B2GP-PLYP-D3(BJ)//ωB97X-D3(BJ) gives the gas-phase dissociative electron attachment e⁻ + TeH(SMe) → Te(SMe) + H⁻ (remark: not checked against measurements) a thermochemical threshold energy at 0 K of 1.93 eV.
LDA gives polar orthorhombic (Pca21) Hf0.5Zr0.5O2 with Ge on 6.25% of the cation sites and Ti on 6.25% of the cation sites (stress-free, one quasi-random Hf14Zr14Ge2Ti2O64 cell) a mean static permittivity (at fixed strain) of 26.4, a static permittivity along the long axis a (at fixed strain) of 20.9, a static permittivity along b (at fixed strain) of 29.2 and a static permittivity along the polar axis c (at fixed strain) of 29.2.
r2SCAN+rVV10 with PBEsol's Born charges and ε∞ gives rutile TiO2 with 2 Nd for Ti and 1 O vacancy in 8 formula units (lowest arrangement found, stress-free, space group P1, the ideal rutile cell's axes a ≤ b, single domain at 0 K and fixed strain) (remark: this method missed its lab check; the rutile cell is partly reconstructed; undoped rutile TiO2 comes out much too soft) a mean static permittivity of 22.7, a static permittivity along a of 21.6, a static permittivity along b of 22.7 and a static permittivity along c of 23.8.
HSE06 ΔSCF on r2SCAN+rVV10 geometries predicts that an S atom (in CH3O3S; bonded to 3 O and C) of the adsorbed product of the step OH* + MeSO3H → O3SMe* + H2O on hydroxylated hexagonal La2O3(0001) with a surface OH concentration of 10.0 × 10¹⁴ cm⁻² (adsorbed at a surface density of 0.83 × 10¹⁴ per cm²) (remark: its lab check passed, but had no case like this; one of several forms of this termination; the surface is metastable, as it has a lower form; the product may have lower forms; a little less sure, as it converged slowly) has a core-level S 2p3/2 binding energy (from the vacuum level of the adsorbate-free surface, calibrated to one measured line) of 172.77 eV.
LAK on r2SCAN geometries gives Si3Ge (P-4m2) with Al on 12.5% of the Ge sites (1.5×10²¹ cm⁻³) (ordered alloy, periodic array of neutral dopants, at the undoped r2SCAN lattice, no spin-orbit coupling) (remark: not checked against measurements) a dopant scattering potential for holes (rms matrix element times cell volume, between states 0.81 Å⁻¹ apart and 0.34 eV from the band edge) of 96 eV Å³.
PBEsol gives the Σ43 (761)[-111] symmetric tilt grain boundary in fcc Al (remark: not checked against measurements; the work of separation may be too high) a work of separation of 1.92 J/m².
HSE06 predicts that the Mn(Mo) defect in 2H-MoS2 [P6_3/mmc] (chemical potentials referenced to the elemental phases) (remark: a hybrid suits this metal reservoir poorly; not checked against measurements) has a formation energy with Fermi level in mid gap of 2.59 eV, a most stable charge with Fermi level in mid gap of -1 e, a formation energy with Fermi level at valence band top (charge +1) of 2.51 eV, a formation energy with Fermi level at valence band top (charge 0) of 2.64 eV, a formation energy with Fermi level at valence band top (charge -1) of 3.32 eV and a formation energy with Fermi level at valence band top (charge -2) of 4.67 eV.
PBE0-D3(BJ)//ωB97X-D3(BJ) gives the gas-phase dissociative electron attachment e⁻ + V(NMe2)2 → V(NMe2) + NMe2⁻ (remark: not checked against measurements) a thermochemical threshold energy at 0 K of 2.67 eV.
HISS gives oxygen interstitial (O_i) in amorphous Ga-Zn oxide with Ga:Zn = 1:2 (at a site where it rests at charge 0 as a peroxide ion, with O bonded to Zn at 1.97 Å, Zn at 2.04 Å, Zn at 2.20 Å, and O bonded to Zn at 2.01 Å, Ga at 2.20 Å, Zn at 2.50 Å, Fermi level at the conduction band minimum, against ½O2) (remark: a learned potential made the glass; not checked against measurements, and a related check on crystals missed; one site in one model; includes a lasting rearrangement of the glass) a formation energy (charge -2) of -2.15 eV.
PBEsol gives W [Im-3m] (under uniaxial tension along [210], all other stress components relaxed) a true tensile stress (at 1% tensile strain) of 4.04 GPa, a true tensile stress (at 2.5% tensile strain) of 9.80 GPa, a true tensile stress (at 5% tensile strain) of 18.1 GPa, a true tensile stress (at 7.5% tensile strain) of 25.0 GPa, a true tensile stress (at 10% tensile strain) of 29.2 GPa and a true tensile stress (at 11.2% tensile strain) of 30.1 GPa.
rev-vdW-DF2 predicts that CH3CNCH* on the Ni-terminated δ-Ni2Si(100) surface (axes b < a < c) has a shortest bond from adsorbate C to surface Ni of 1.87 Å, a longest C-H bond length within the adsorbate of 1.11 Å, a C-N bond length within the adsorbate of 1.29 Å and a C-C bond length within the adsorbate of 1.51 Å.
optB88-vdW//rev-vdW-DF2 predicts that the breakup of an adsorbed P2 molecule into 2 surface-bound phosphorus atoms on the Si-terminated (011) face of IrSi (unit cell edges b < a < c) (remark: not checked against measurements) has a reaction energy (each species adsorbed separately) of 0.74 eV.
HSE06 ΔSCF on r2SCAN+rVV10 geometries predicts that a surface O atom (bonded to H and Si, and to Al of the adsorbate; donating an H bond to O; 0.1 Å below the adsorbate-free surface's top heavy atom) beside intact adsorbed AlBr3 on OH-terminated α-cristobalite SiO2(101) bearing 4.9 single Si–OH groups per square nanometer (adsorbed at a surface density of 0.61 × 10¹⁴ per cm²) (remark: its lab check passed, but had no case like this) has a core-level O 1s binding energy (from the vacuum level of the adsorbate-free surface, calibrated to one measured line) of 539.91 eV and a core-level O 1s binding-energy shift (relative to the substrate's own line) of 1.96 eV.
HSE06+rVV10 on r2SCAN+rVV10 geometries gives one W atom on free-standing monolayer 1H-WS2 with two neighbouring S vacancies in the upper face (remark: the same calculation in r2SCAN+rVV10 missed its lab check) a binding energy (at its deepest site, against the free atom, positive if bound) of 5.42 eV, an energy relative to the free atom (at the transition state for passing through) of -2.15 eV, an energy relative to an adatom on the pristine sheet (at its deepest site) of -4.07 eV and an energy relative to an adatom on the pristine sheet (at the transition state for passing through) of -0.80 eV.
optB88-vdW//rev-vdW-DF2 gives Ni(acac)2 adsorbed on Al/Ni-terminated NiAl(110) (acac: acetylacetonate) (remark: the same calculation in rev-vdW-DF2 missed its lab check) an adsorption energy (negative if bound) of -2.03 eV and a formation energy (against Ni(s), CH4(g), H2O(g) and H2(g)) of 8.75 eV.
ωB97M-V//ωB97X-D3(BJ) gives the gas-phase dissociative electron attachment e⁻ + Co(CO)2(NO)(OH2) → Co(CO)2(OH2)⁻ (as loosely held pieces) + NO (remark: not checked against measurements; spin-contaminated; a ground state's spin is unsure) a thermochemical threshold energy at 0 K of 0.95 eV.
r2SCAN-D4//ωB97X-D3(BJ) predicts that the gas-phase dissociation SiCl2(OH2) → SiCl2 + H2O (remark: not checked against measurements) has a bond dissociation energy at 0 K of 0.49 eV.
G0W0@r2SCAN + r2SCAN relaxation energies predicts that the Gd(Si) defect in ZrSiO4 [I4_1/amd] (remark: the carriers may be the host's own; a charge may not be stable; the host's gap may be too narrow; the carriers probably lie mostly on the host's atoms; not converged with the cell's size; not checked against measurements; 4f levels left out) has a transition level above valence band (+3/+2) of 0.76 eV.
LDA gives monoclinic ZrO2 (P21/c) (in-plane cell vectors of the polar phase's (011) plane scaled by +1% biaxial strain, own orientation of lowest energy) (remark: not checked against measurements) a mean static permittivity (at fixed strain) of 21.2, a static permittivity normal to the film (at fixed strain, with its long axis in the film's plane and its twofold axis at about 45° to the film's normal) of 23.2, a mean optical permittivity of 5.39, a lowest principal static permittivity (at fixed strain) of 16.8, a middle principal static permittivity (at fixed strain) of 23.2 and a highest principal static permittivity (at fixed strain) of 23.6.
LAK on r2SCAN geometries gives an O atom (bonded to 1 In, 1 Ga and 2 Zn; 3.06 Å from the defect) at an O vacancy holding one H (charge +1; as H on metal; the missing O was bonded to 2 In and 1 Ga; nearest metals In at 2.1 Å, In at 2.2 Å, Ga at 2.9 Å, Zn at 3.8 Å and Zn at 4.1 Å) in low-density non-crystalline InGaZnO4 (mass density 5.53 g/cm³) (remark: such values missed their lab check; a learned potential made the glass) a quadrupole coupling C_Q of ¹⁷O of -1.20 MHz.
r2SCAN+rVV10 gives initially clean Cu(110) after adsorption of 16.7 H atoms per nm² (A = 0.72 nm² per surface cell) (remark: a rebuilt layer, which a real surface needn't reach) a mean Bader charge before the modification (surface Cu bonded to 3 H of the added atoms) of -0.01 e, a mean Bader charge after the modification (surface Cu bonded to 3 H of the added atoms) of 0.27 e, a mean length of the intact back bonds to Cu before the modification (surface Cu bonded to 3 H of the added atoms) of 2.488 Å and a mean length of the intact back bonds to Cu after the modification (surface Cu bonded to 3 H of the added atoms) of 2.536 Å.
r2SCAN+rVV10 with HSE06 band edges predicts that the F(As) defect in InAs (under the most favourable growth conditions for the dopant, Δμ_F = -3.79 eV and Δμ_As = -0.72 eV relative to the elemental phases) (remark: a lower state may be missing; not checked against measurements) has a formation energy with Fermi level at valence band top (charge +2) of 0.89 eV and a formation energy with Fermi level in mid gap of 1.32 eV.
transition-state theory on ωB97M-V//r2SCAN+rVV10 gives the reaction O-H* + HfCp(OMe)3 → O-Hf(OMe)3* + CpH (HfCp(OMe)3 = (cyclopentadienyl)trimethoxohafnium) at a full inhibitor layer of bis(dimethylamino)dimethylsilane (bound by SiMe2(NMe2)2 + H* → SiC4H12N* + C2H7N; 1.7 per nm²), less one molecule per cell, on OH-terminated amorphous HfO2 (6.7 OH nm⁻²) (A = 1.19 nm², P = 10 Pa) (remark: not checked against measurements; a higher saddle may lie on the way; one patch of a glass that a learned potential made; with estimated vibrations) a log10 of the net rate per site in s⁻¹, ignoring competing reactions (150 °C) of -5.2, a log10 of the net rate per site in s⁻¹, ignoring competing reactions (250 °C) of -1.7 and a log10 of the net rate per site in s⁻¹, ignoring competing reactions (350 °C) of -1.8.
LAK on r2SCAN geometries predicts that an O atom (bonded to 1 In and 3 Zn; 1.89 Å from the defect) at an O vacancy (charge +2; the missing O was bonded to 1 In and 3 Zn; nearest metals Zn at 2.0 Å, Zn at 2.3 Å, In at 2.6 Å, Zn at 2.7 Å and Zn at 3.3 Å) in amorphous In-Zn mixed oxide with a molar In-to-Zn ratio of 1:3 (remark: such values missed their lab check; a learned potential made the glass) has a quadrupole coupling C_Q of ¹⁷O of 2.20 MHz.
r2SCAN-D4//ωB97X-D3(BJ) gives gaseous CdH2 (name: cadmium dihydride) (remark: not checked against measurements; the ion is at best metastable) an adiabatic electron affinity of -0.09 eV and an anion vertical detachment energy of 0.39 eV.
rev-vdW-DF2//r2SCAN+rVV10 predicts that the reaction BCl3(g) + H* → BCl2* + HCl(g) (exchange with a surface group; the two bonds swap partners) at a surface Si atom that is rebonded to a step on H-covered Si(001)-2×1 with rebonded SB steps (4.73 nm² cell) (remark: not checked against measurements) has an adsorption energy before reaction (negative if bound) of -0.29 eV, a reaction energy (from the separated reactants to the separated products) of 0.63 eV, a reaction energy (from the separated reactants to the adsorbed products, before desorption) of 0.39 eV and a desorption energy of the gaseous product of 0.24 eV.
B3LYP-D4/C-PCM predicts that the second transition state in the aqueous cleavage of the Si-N bond of SiF3-NHSiH3 (a cluster model of silicon nitride) by water (helped by H2SO4) (3 further explicit waters, etchant at 1 mol/L, its parts already together, associative path; at this point: H transfer) has a Si-N distance (bond to the leaving group) of 1.780 Å and a magnitude of the imaginary frequency of 912 cm-1.
HSE06 gives a near-interface O_i at the GaN(0001)/Al2O3 interface (3.1 Å into the amorphous Al2O3 from interface 1, the Ga face, (0001), of GaN against Al2O3, bonded to 2 Al + 1 O at charge 0, bonded to 3 Al at charge -2) (remark: one site in one model; shallow levels aren't counted) a stable charge with the Fermi level at the VBM of GaN of 0.00 e and a stable charge with the Fermi level at the CBM of GaN of -2 e.
RPBE ΔSCF on r2SCAN+rVV10 geometries gives a Cl atom (in Cl3OW; bonded to W) of reacted WOCl4 (split into Cl3OW (on Ru) and Cl (on Ru)) on pristine ruthenium (0001) substrate (adsorbed at a surface density of 0.99 × 10¹⁴ per cm²) (remark: its lab check passed, but had no case like this; other products may be lower) a core-level Cl 2p3/2 binding energy (from the Fermi level, calibrated to one measured line) of 198.51 eV.
PBEsol predicts that tetragonal (P42/nmc) Hf0.5Zr0.5O2 with Ca on 3.12% of the cation sites and compensating vacancies on 1.56% of the O sites (clamped to the polar phase's (001) plane at -3% biaxial strain, in its own lowest orientation, one quasi-random Zr16Hf15CaO63 cell) (remark: the same calculation in r2SCAN+rVV10 missed its lab check) has a mean static permittivity (at fixed strain) of 44.8, a static permittivity normal to the film (at fixed strain, with its fourfold axis along the film's normal) of 19.9, a lowest principal static permittivity (at fixed strain) of 19.8, a middle principal static permittivity (at fixed strain) of 47.9 and a highest principal static permittivity (at fixed strain) of 66.6.
r2SCAN+rVV10 gives a free-standing fluorite-type CeO2 (Fm-3m) nanosheet with (110) faces and 8 cation layers (2 O_ads (peroxide)/42 Å² on each face) (remark: not checked against measurements; rough) an energy of a triplet state above the singlet of 1.6 eV.
r2SCAN+rVV10 gives a free-standing (101) film of 5 cation layers cut from non-polar orthorhombic (Pbcn) Hf0.5Zr0.5O2 (indexed on a 4.9 × 5.7 × 5.2 Å cell, Hf and Zr in alternate planes, bare) (remark: not checked against measurements; it may have no barrier to the lower form; only metastable; the k-mesh can miss a band edge) an electron affinity (from the bulk band edge, face with the higher vacuum level) of 1.79 eV and an electron affinity (from the bulk band edge, face with the lower vacuum level) of 1.42 eV.